DFT results

Compound & Space group & Functional & Bulk modulus [GPa] \\
\hline
W4AuGeC2 & #187 & r2SCAN & 253 \\
CdHgSe2 & #115 & PET-OMat-S (machine-learned potential) & 43 \\
Sc5SeO4 & #166 & PBEsol & 159 \\
Mo2Co3Ni3 & #187 & PET-OMat-S (machine-learned potential) & 239 \\